Computed values

formula, space group, system, theory, remark, m_e* [m₀], experiment
MgSnS3 (magnesium tin sulfide), "R-3, #148", -, BEEF-vdW, -, 0.18, -
MgAlInHfO6, "R3, #146", -, PBEsol, -, 0.39, -
Mg4SnSiO8, P3m1, -, LDA, -, 0.41, -
YNaGe2S4, "P2/m, #10", -, SCAN+rVV10, doubtful, 0.60, -
ZrHfSnS6 (zirconium hafnium tin sulfide), "P3m1, #156", -, r²SCAN+rVV10, -, 0.59, -
Rb2TeBr2Cl2I2, "C2/m, #12", under uniaxial strain of -3% in the [010] direction, PBEsol, doubtful, 0.42, -
GaBN2, "P-4m2, #115", under uniaxial strain of +2% in the [110] direction, vdW-DF2, doubtful: the result may have an error that comes from the set-up or the analysis, 0.49, -
PbO (lead oxide), "Cmce, #64", at the lattice parameters of SnO, r²SCAN+rVV10, -, 0.30, -
Ca2SnO4, Pbam, -, PBEsol+D3(BJ), -, 0.37, -
Rb4BeAsP, R3m, -, mTASK, -, 0.43, -
Ta2O5, C2/m, -, mBJ, -, 0.90, -
InSc4N5, I4/m, -1.5% biaxial strain in the (001) plane, r2SCAN, -, 0.50, -
Ag2InCl5 (silver indium chloride), "Cmcm, #63", -, PBEsol, -, 0.39, -
CsZn4P2As, "P4/mmm, #123", -, MS0, doubtful: the gap is so narrow that the bands may be inverted, 0.19, -
Mg2As2O7, "P-1, #2", -, PBEsol, -, 0.41, -
HfTiNi2Si2 (hafnium titanium nickel silicide), "R3m, #160", "biaxial ε_∥ = -1%, (0001) plane", TM, -, 0.74, -
As4GeS8, "F-43m, #216", -, rSCAN, -, 0.28, -
PbCl2-type CdF2, -, -, GLLB-SC, -, 0.44, CdF2 (Fm-3m): electron mass 0.4 m_e
Ti2GeSiO8, "I-4, #82", -, r2SCAN, doubtful, 3.65, -
CsHI2, I4/mcm, "-1.5% uniaxial strain along [100], other dimensions held", PBEsol, -, 0.71, -
ZrMnO4 (zirconium manganese oxide), "P21/c, #14", P = 3 GPa, r2SCAN, -, 0.69, -
W3MoO12 (tungsten molybdenum oxide), "I4mm, #107", -, mTASK, doubtful, 0.28, -
TiGeO4, Cmmm, on the lattice of ZrGeO4, PBEsol, -, 0.40, -
C9H6FNO3S, "P-1, #2", -, HSE12s, -, 3.20, -